Calculations on FeB (iron monoboride) (space group Cmcm) with hybrid DFT (HSE06) (remark: doubtful) yield a lowest optical phonon at the zone centre (negative if imaginary) of 201.0 cm⁻¹. With PET-OMat-S (machine-learned potential), we obtain for V$_3$WGa$_2$C$_2$ (space group P3m1) a lowest optical phonon at the zone centre (negative if imaginary) of 85.74 cm⁻¹. Calculations on LaP2O4I (space group P4/mmm) with DFT-PBEsol yield a formation energy of -1.53 eV/atom. Calculations on Nb$_5$Mn (space group Cmmm) with DFT (r2SCAN) yield a volume of 16.7 Å³/atom. Calculations on Sr3SeTe2 (space group P-3m1) with DFT (r2SCAN) yield a mean electron effective mass of 0.37 m_e. With r2SCAN+D3(BJ)-ATM, we obtain for 2H-cuprous aluminate (-2.4% (11-20) biaxial strain) an energy relative to the unstrained cell of 19.18 meV/atom and a mean in-plane stress, positive in tension of -13.52 GPa. Calculations on La$_2$O$_3$ (lanthana) (space group R-3c) with DFT-PBEsol yield a shear modulus (Hill average) of 41.70 GPa, a Young's modulus (Hill average) of 110.7 GPa, an energy relative to the P-3m1 structure of 53.84 meV/atom, a Poisson's ratio (Hill average) of 0.327 and a longitudinal speed of sound in a polycrystal of 5.078 km/s. Calculations on V$_3$S$_2$Se$_4$ (space group P-3m1) with TM yield a density of states within about 0.2 eV of the Fermi level of 0.460 states/eV per atom, a spin polarisation near the Fermi level of 33.99 % and a largest spin moment on one atom of 1.049 μB. With hybrid DFT (HSE06), we obtain for Sc$_2$ZnSnO$_6$ (space group R3) a calculated smallest direct gap of 4.870 eV. With DFT (LDA), we obtain for ZrSnPtSe$_6$ (space group Cm) (remark: doubtful: it includes the strain energy of another functional's geometry) a formation energy of -0.67 eV/atom. With GFN1-xTB (tight binding), we obtain for MoCo3Si4 (space group R3) (remark: without LO-TO splitting) a highest zone-center phonon frequency of 397 cm-1. With HISS, we obtain for CdMgTe$_2$ (space group Pmm2) a volume of 34.1 Å³/atom. With DFT-PBEsol, we obtain for Zr$_2$NbAu (space group P4/mmm) a lowest optical phonon at the zone centre (negative if imaginary) of 103.6 cm⁻¹. With r2SCAN+rVV10, we obtain for HgGa$_4$P$_4$Te (space group R3m) (-3.6% (0001) biaxial strain) a volume of 21.2 Å³/atom. With DFT-PBEsol, we obtain for MgIn2GeN4 (space group I-42m) (on the lattice of MgIn2SnN4) a lowest optical phonon at the zone centre (negative if imaginary) of 131.0 cm⁻¹. With DFT-PBEsol, we obtain for RbSc$_2$Br$_7$ (space group Cmmm) a mean electron effective mass of 1.02 m_e.